Within GGA-PBEsol, YFeNi2Pt2 (Amm2) is found to have a crystal density of 11.94 g/cm3, a mean distance to the closest neighbouring atom of 2.506 Å, a length of lattice vector a of 4.005 Å, a unit-cell parameter b of 5.325 Å, a unit-cell parameter c of 8.509 Å and an avg. distance from Ni to its 6 NNs of 2.449 Å.
SrTiTe₃ (P6₃/mmc) was studied in r²SCAN, where its crystal density equals 5.471 g/cm3, its mean distance to the closest neighbouring atom equals 2.973 Å, its length of lattice vector a equals 7.604 Å, its unit-cell parameter c equals 6.283 Å and its avg. distance from Sr to its 12 NNs equals 3.793 Å.
Within GGA-PBE, ordered Mg₀.₇₅Zn₀.₂₅O (P4̄3m) is found to have a crystal density of 3.432 g/cm3, a mean distance to the closest neighbouring atom of 1.992 Å, a length of lattice vector a of 4.609 Å, an avg. distance from Zn to its 4 NNs of 2.018 Å and an avg. distance from Mg to its 4 NNs of 1.988 Å.
Co₅Os (R32) was studied in GGA-PBEsol, where its crystal density equals 12.48 g/cm3, its mean distance to the closest neighbouring atom equals 2.455 Å, its length of lattice vector a equals 4.316 Å, its unit-cell parameter c equals 11.99 Å, its avg. distance from Os to its 12 NNs equals 2.481 Å and its avg. distance from Co to its 12 NNs equals 2.477 Å.
Zn6Te5Se (P-4m2) was studied in GGA-PBEsol, where its crystal density equals 5.699 g/cm3, its mean distance to the closest neighbouring atom equals 2.587 Å, its length of lattice vector a equals 4.247 Å, its unit-cell parameter c equals 17.92 Å and its avg. distance from Te to its 4 NNs equals 2.617 Å.
Au₂PTe₃I₂ (Pm) was studied in GGA-PBE, where its crystal density equals 7.193 g/cm3, its mean distance to the closest neighbouring atom equals 2.819 Å, its length of lattice vector a equals 4.585 Å, its unit-cell parameter b equals 4.065 Å, its unit-cell parameter c equals 13.15 Å and its β angle of the conventional unit cell equals 91.83 °.
Co3NiH4 (Pm-3m) was studied in GGA-PBEsol, where its crystal density equals 8.082 g/cm3, its mean distance to the closest neighbouring atom equals 1.832 Å, its length of lattice vector a equals 3.665 Å, its avg. distance from Ni to its 6 NNs equals 1.832 Å and its avg. distance from Co to its 6 NNs equals 1.832 Å.
MgSn4GeO6 (Pmm2) was studied in r2SCAN+rVV10, where its crystal density equals 5.586 g/cm3, its mean distance to the closest neighbouring atom equals 2.077 Å, its length of lattice vector a equals 3.795 Å, its unit-cell parameter b equals 11.11 Å, its unit-cell parameter c equals 4.708 Å and its avg. distance from Sn to its 4 NNs equals 2.202 Å.
Within GGA-PBEsol, Al2Sc4InGaN8 (Cmmm) is found to have a crystal density of 5.221 g/cm3, a mean distance to the closest neighbouring atom of 2.107 Å, a length of lattice vector a of 6.179 Å, a unit-cell parameter b of 8.847 Å, a unit-cell parameter c of 6.172 Å and an avg. distance from In to its 6 NNs of 2.304 Å.
Within GGA-PBE, Ga₄AlZn₃ (Imm2) is found to have a crystal density of 5.642 g/cm3, a mean distance to the closest neighbouring atom of 2.491 Å, a length of lattice vector a of 4.181 Å, a unit-cell parameter b of 8.360 Å, a unit-cell parameter c of 8.455 Å and an avg. distance from Al to its 7 NNs of 2.776 Å.
Within GGA-PBE, Co₄Al₃Fe (Im3̄m) is found to have a crystal density of 6.694 g/cm3, a mean distance to the closest neighbouring atom of 2.467 Å, a length of lattice vector a of 5.696 Å, an avg. distance from Fe to its 8 NNs of 2.467 Å and an avg. distance from Al to its 8 NNs of 2.467 Å.
Within r²SCAN, La2CeIr9 (R3m) is found to have a crystal density of 16.22 g/cm3, a mean distance to the closest neighbouring atom of 2.754 Å, a length of lattice vector a of 5.359 Å, a unit-cell parameter c of 26.51 Å, an avg. distance from La to its 16 NNs of 3.283 Å and an avg. distance from Ce to its 16 NNs of 3.262 Å.
Within r2SCAN+D3(BJ), Mg₃ICl₅ (P31m) is found to have a crystal density of 2.811 g/cm3, a mean distance to the closest neighbouring atom of 2.527 Å, a length of lattice vector a of 6.403 Å, a unit-cell parameter c of 6.274 Å, an avg. distance from I to its 3 NNs of 2.845 Å and an avg. distance from Cl to its 3 NNs of 2.509 Å.
Within r²SCAN, PdPt3S4 (Fmmm) is found to have a crystal density of 9.091 g/cm3, a mean distance to the closest neighbouring atom of 2.322 Å, a length of lattice vector a of 6.991 Å, a unit-cell parameter b of 6.991 Å, a unit-cell parameter c of 12.26 Å and an avg. distance from Pt to its 4 NNs of 2.321 Å.
ordered CsI₀.₇₅Br₀.₂₅ (Im3̄m) was studied in GGA-PBE, where its crystal density equals 4.203 g/cm3, its mean distance to the closest neighbouring atom equals 3.993 Å, its length of lattice vector a equals 9.221 Å, its avg. distance from Br to its 8 NNs equals 3.993 Å and its avg. distance from I to its 8 NNs equals 3.993 Å.
BaPbHf2O6 (I4mm) was studied in DFT-LDA, where its crystal density equals 9.560 g/cm3, its mean distance to the closest neighbouring atom equals 2.162 Å, its length of lattice vector a equals 5.796 Å, its unit-cell parameter c equals 8.248 Å and its avg. distance from Hf to its 6 NNs equals 2.058 Å.
Within GGA-PBEsol, ordered Hf₀.₇₅Zr₀.₂₅SiS (I4mm) is found to have a crystal density of 7.376 g/cm3, a mean distance to the closest neighbouring atom of 2.573 Å, a length of lattice vector a of 4.940 Å, a unit-cell parameter c of 16.00 Å, an avg. distance from Zr to its 9 NNs of 2.717 Å and an avg. distance from Hf to its 9 NNs of 2.709 Å.
ordered Ba₀.₅Ca₀.₅Mo₀.₅W₀.₅O₄ (I4̄) was studied in GGA-PBEsol, where its crystal density equals 5.535 g/cm3, its mean distance to the closest neighbouring atom equals 1.913 Å, its length of lattice vector a equals 5.436 Å, its unit-cell parameter c equals 11.88 Å, its avg. distance from W to its 4 NNs equals 1.789 Å and its avg. distance from Mo to its 4 NNs equals 1.773 Å.
Si₅C₇ (P1) was studied in r²SCAN, where its crystal density equals 3.348 g/cm3, its mean distance to the closest neighbouring atom equals 1.733 Å, its length of lattice vector a equals 4.602 Å, its unit-cell parameter b equals 4.668 Å, its unit-cell parameter c equals 5.183 Å and its avg. distance from Si to its 4 NNs equals 2.012 Å.
Within r²SCAN, MgCdAlIn3S8 (R3m) is found to have a crystal density of 4.135 g/cm3, a mean distance to the closest neighbouring atom of 2.496 Å, a length of lattice vector a of 7.593 Å, a unit-cell parameter c of 18.45 Å, an avg. distance from In to its 6 NNs of 2.616 Å and an avg. distance from Al to its 6 NNs of 2.471 Å.
Within GGA-PBEsol, Eu₃Zn₆AsP₅ (P31m) is found to have a crystal density of 6.240 g/cm3, a mean distance to the closest neighbouring atom of 2.519 Å, a length of lattice vector a of 7.003 Å, a unit-cell parameter c of 6.755 Å, an avg. distance from P to its 4 NNs of 2.436 Å and an avg. distance from As to its 4 NNs of 2.512 Å.
ordered In₀.₅Ga₀.₅P₀.₅As₀.₅ (I2₁2₁2₁) was studied in GGA-PBE, where its crystal density equals 4.838 g/cm3, its mean distance to the closest neighbouring atom equals 2.475 Å, its length of lattice vector a equals 5.853 Å, its unit-cell parameter b equals 5.857 Å, its unit-cell parameter c equals 11.63 Å and its avg. distance from In to its 4 NNs equals 2.620 Å.
ordered NaZn₀.₅Hg₀.₅H₃ (Fm3̄m) was studied in GGA-PBEsol, where its crystal density equals 4.826 g/cm3, its mean distance to the closest neighbouring atom equals 1.993 Å, its length of lattice vector a equals 7.593 Å, its avg. distance from Zn to its 6 NNs equals 1.794 Å and its avg. distance from Hg to its 6 NNs equals 2.003 Å.
Rb2AgInBr3Cl3 (Fmm2) was studied in GGA-PBEsol, where its crystal density equals 4.145 g/cm3, its mean distance to the closest neighbouring atom equals 2.811 Å, its length of lattice vector a equals 10.30 Å, its unit-cell parameter b equals 10.86 Å, its unit-cell parameter c equals 10.60 Å and its avg. distance from Br to its 2 NNs equals 2.717 Å.